First-principles data

A C atom (in C6H18HfN3; bonded to 3 H and N; C-N 1.44 Å) of the adsorbed product of the step Hf(NMe2)4 → Hf(NMe2)3* + NMe2* on pristine Ta(110) (surface coverage 0.81 nm⁻²) was studied in RPBE ΔSCF on r2SCAN+rVV10 geometries (remark: its lab check passed, but had no case like this; the product may have lower forms; the hole is probably overscreened in this small cell; a charge-transfer final state, so the main line may lie higher), where its binding energy of the C 1s photoemission line (zero at the Fermi level, calibrated using one measured line) equals 285.76 eV. Within r2SCAN, α-Ga2O3 (R-3c) with W on 1.56% of the Ga sites (6.5×10²⁰ cm⁻³) (periodic array of neutral dopants, at the undoped r2SCAN lattice, no spin-orbit coupling) (remark: not checked against measurements) is found to have a computed centroid of the majority-spin W d-derived in-gap level, measured from the valence band maximum of 3.49 eV, a computed bottom edge of the W d level (majority spin) in the gap relative to the VBM of 3.45 eV, a computed upper edge of the majority-spin tungsten d level in the band gap above the valence-band maximum of 3.59 eV, a percent occupancy of the majority-spin W d level in the forbidden gap of 98 % and a tungsten share of the majority-spin W d band in the band gap of 78 %. Y diffusion via vacancies in ditungsten carbide (P-31m, no. 162) (occupying the W lattice site, associated with a missing W atom) was studied in RPBE on r2SCAN geometries (remark: not checked against measurements), where its vacancy–solute binding energy, positive for attraction equals 0.27 eV. Within r2SCAN, an N vacancy near the interface of a SiO₂ layer on the polar faces of Al₀.₂₅Ga₀.₇₅N (0.7 Å into the Al0.25Ga0.75N from interface 2, the N face, (000-1), of Al0.25Ga0.75N against SiO2, at a site bonded to 1 Al + 2 Ga + 1 Si, Fermi level at the VBM of Al0.25Ga0.75N, against N2 molecules) (remark: one site in one model; the defect moves or rebonds away from this site; not checked against measurements) is found to have an E_f (q = +1) of 0.50 eV, an E_f (q = 0) of 3.49 eV and an E_f (q = -1) of 6.82 eV. Within r2SCAN ΔSCF on r2SCAN+rVV10 geometries, an N atom (in C2H7NOSb; bonded to 2 C and Sb; accepting an H bond from O) of the adsorbed product of the step O-Sb(NMe2)2* + H2O → O-Sb(NMe2)(OH)* + HNMe2 (earlier: Sb(NMe2)3 binds at O-H and loses NMe2 as HNMe2) on α-cristobalite SiO₂(101) slab with single (Q3) silanols at a coverage of 4.9 nm⁻² (surface coverage 0.61 nm⁻²) (remark: its lab check passed, but had no case like this; the product may have lower forms; less sure, as electrons probably drifted into a level that the hole pulls down) is found to have a N 1s core ionization energy (relative to the vacuum level of the surface with no adsorbate, calibrated using one experimental peak) of 404.58 eV. Within r2SCAN, vacant N site near the boundary between Al₂O₃ and Al₀.₂₅Ga₀.₇₅N(0001) (0.9 Å into the Al0.25Ga0.75N from interface 2, the N face, (000-1), of Al0.25Ga0.75N against Al2O3, total charge +2, reaction: H in the N vacancy → the vacancy + H on a nearby anion) (remark: one path at one site in one model; the products have a lower arrangement; not checked against measurements) is found to have a reverse reaction barrier of 0.27 eV and a reaction energy of 1.70 eV. Within r2SCAN, the aluminum phosphide(100) surface (F-43m, no. 216) (19.2 Å thick slab, stepped cut, 5.47 × 5.47 Å surface cell) (remark: may depend on the slab's thickness; may be a surface state) is found to have an ionisation potential (vacuum level minus highest occupied level) of 5.76 eV. Within r2SCAN+rVV10, an isolated Ta adatom on W(110) under 3% biaxial compressive strain is found to have a shortest distance to an W atom at the most stable adsorption site of 2.53 Å, a vertical adatom height in the most favourable adsorption site, referenced to the clean surface's outermost atom of 1.98 Å, a Bader charge q in the most favorable site of 0.34 e and an absolute Hirshfeld spin moment of the adatom at its most stable site of 0.00 Bohr magnetons. An O atom (bonded to 2 In and 1 Zn at 1.94 to 2.13 Å) in amorphous multicomponent oxide with In, Ga and Zn cations in a mole ratio of 5:1:6 (quenched structure 7, no defects) was studied in LAK on r2SCAN geometries (remark: such values missed their lab check; a learned potential made the glass), where its nuclear quadrupole coupling constant C_Q of ¹⁷O equals 4.14 MHz. Within HISS, interstitial O near the a-SiO₂/a-InGaZnO₄ interface (model 2) (0.4 Å into the amorphous SiO₂ from interface 2, bonded to 2 O in charge +2 and to 1 Si + 2 Zn in charge -2, EF at the VBM of amorphous InGaZnO₄, vs. O₂ molecules) (remark: one site in one model; includes a wider rearrangement of the stack; not checked against measurements) is found to have an E_f (q = -1) of 3.38 eV. An ordered monolayer of the carboxylic acid C3H6O2 (R-COOH → RCOO* + ½ H2, R = ethyl) on bare Ir(111) (4.49 molecules per nm², 2 per cell) was studied in r2SCAN+rVV10 on rev-vdW-DF2 geometries (remark: not checked against measurements), where its work function of the bare surface equals 5.64 eV. Within r2SCAN ΔSCF on r2SCAN+rVV10 geometries, an O atom (bonded to C and Si, and to Si of the surface; O-C 1.45 Å, O-Si 1.99 Å, O-surface Si 1.65 Å) of intact adsorbed Si(OEt)4 on bare (0001) face of beta-Si₃N₄ (surface coverage 0.67 nm⁻²) (remark: not checked against measurements; the surface is metastable, as it has a lower form; partly dissociated, with a bond stretched by over 18%) is found to have an O 1s core-level shift (CLS) referenced to O bonded to C and Si in gas-phase tetraethoxysilane of 1.02 eV, an initial-state part of the O 1s shift (relative to O bonded to C and Si in gaseous Si(OEt)4) of 2.42 eV and a final-state (screening) part of the O 1s shift (relative to O bonded to C and Si in gaseous Si(OEt)4) of -1.40 eV. the elementary step AlH(CH₃)₂* ⟶ AlH(CH₃)* + CH₃* on RuAl(100) (Al termination) precovered with 11.2 CO/nm² (cell cross-section 1.07 nm^2) was studied in RPBE//rev-vdW-DF2 (remark: this method puts whole depositions too far uphill; an adsorbed state may be short-lived; the layer rearranges into a higher form than its reference, and a lower one may exist), where its reaction energy relative to isolated adsorbed species, without coadsorbate interactions equals 2.38 eV. Within rev-vdW-DF2, B at a subsurface interstitial site of the Si-terminated hexagonal-phase MoSi₂(10-11) surface (energetically most favourable site up to 2.15 Å into the slab, at 1.4 B atoms per square nanometre) is found to have a B height above the topmost atoms of the clean surface of -1.09 Å, a d_min(B–Si) of 1.97 Å and an atoms-in-molecules (AIM) charge of boron of -1.68 e. Within HSE06 on r2SCAN geometries, Ia-3 In₂O₃ with 9.5×10²⁰ Se atoms/cm³ occupying 2.08% of the O positions (neutral dopants on a regular lattice, r2SCAN cell of the dopant-free crystal, SOC off) (remark: not checked against measurements) is found to have a number of free carriers each dopant contributes to the host bands of 0.00 and a computed band gap Eg of the undoped host of 2.587 eV. Si-Si bond cleavage in SiH(SiH₃)₂-SiH₃ (a cluster model of silicon) by HF₂⁻ in aqueous solution (no explicit water beyond the model, etchant concentration 1 mol·L⁻¹, direct mechanism, no adduct formed) was studied in ωB97M-V/SMD//B3LYP-D4 (remark: this method missed its lab check; with so few waters the separated reactants lie too high, so the etchant seems too reactive), where its electronic complexation energy (reactant complex minus separated reactants) equals -16.8 kJ mol⁻¹, its electronic energy of the first transition state relative to the separated reactants (Si-F forms and Si-Si breaks) equals 43.2 kJ/mol, its electronic energy of the intermediate (bond cleaved, new group on the center) relative to the separated reactants equals 51.5 kJ mol⁻¹, its relative electronic energy of TS2 (H transfer, separated reactants as zero) equals 53.0 kJ mol⁻¹ and its electronic energy of the exit-channel complex relative to the separated-reactant asymptote equals -106.0 kJ mol⁻¹. Within r2SCAN+rVV10//rev-vdW-DF2, the reaction Rh(acac)(cod)* → Rh(CH3C(O)CHC(CH2)O)(cod)* + H* on Rh(211) precovered with 5.6 Al per nm² (1.78 nm² cell, acac: acetylacetonate, cod: 1,5-cyclooctadiene) (remark: the same calculation in rev-vdW-DF2 missed its lab check on clean surfaces' barriers; it may split as it lands; the slab's lower magnetic state isn't used) is found to have a forward barrier Ea,fwd, referenced to the adsorbed reactant of 0.57 eV. P on Ni's site in amorphous Ni50Zr50 (mean over sites) was studied in r2SCAN (remark: a learned potential made the glass), where its electrons lost by P according to Bader charge analysis equals -1.89 e, its V_Bader(P) equals 21.4 Å3, its μ(P) equals 0 Bohr magnetons and its nearest-neighbor distance of P equals 2.48 Å. Within PBEsol, Sn-doped polar orthorhombic ZrO₂ (Pca2₁) with Sn on 6.25% of cation sites ((001) film, equibiaxial strain +2%, one SQS realization, cell contents Zr₃₀Sn₂O₆₄) (remark: not checked against measurements) is found to have a one third of the trace of the static dielectric tensor at fixed strain of 28.5, an εzz^S (static, z along the film normal) of 30.2, an average high-frequency dielectric constant ε∞ of 5.48, a static relative permittivity εr along the long axis a at constant strain of 22.5, a constant-strain static dielectric constant, b-axis component of 32.8 and an ε33^S (static, polar axis c) of 30.2. Within DD-r2SCAN, a Tc-for-Mg substitution in periclase (magnesium oxide) (spin magnetic moments of 2 and 3 μB in charge states +3 and +2, respectively) is found to have a mass-weighted atomic displacement between the relaxed +3 and +2 charge states of 1.06 amu^½ Å and a maximum atomic displacement between charge states +3 and +2 of 0.09 Å. A complex of an O-for-P substitution and an O-for-P substitution in ZB indium phosphide (charge +2, C2v symmetry, local vibrational mode: the highest of 6, shared by the defect's O and O) was studied in r2SCAN (remark: the structure may be metastable in r2SCAN), where its ¹⁶O → ¹⁸O isotope shift of the harmonic frequency (both defect O atoms substituted) equals -22.1 cm⁻¹. gaseous WCl5(py) (name: pentachloro(pyridine)tungsten) was studied in ωB97M-V//ωB97X-D3(BJ) (remark: not checked against measurements), where its vertical electron affinity (VEA) equals 3.01 eV, its adiabatic electron affinity EA_ad equals 3.33 eV and its E(neutral) − E(anion) at the anion's equilibrium geometry equals 3.52 eV. Within r2SCAN-D4/SMD//B3LYP-D4, the aqueous cleavage of the B-O bond of B(OH)2-OPO(OH)2 (a cluster model of borophosphosilicate glass) by water (helped by H3PO4) (3 further explicit waters, etchant at 1 mol/L, associative path) (remark: this method missed its lab check; the change with temperature is unreliable) is found to have a log10 of the pseudo-first-order Eyring rate constant per bond in s⁻¹ at 80 °C and 1 mol/L etchant of 7.9. Within transition-state theory with Eckart tunneling on ωB97M-V//ωB97X-D3(BJ), the bimolecular gas-phase exchange SiH₂I₂ + BCl₃ → SiHClI₂ + BHCl₂ (remark: not checked against measurements) is found to have a high-pressure-limit log₁₀(reaction efficiency per collision) at 100 °C of -18.7, a high-pressure-limit log₁₀(reaction efficiency per collision) at 200 °C of -16.0, a high-pressure-limit log₁₀(reaction efficiency per collision) at 300 °C of -14.2 and a high-pressure-limit log₁₀(reaction efficiency per collision) at 400 °C of -12.9.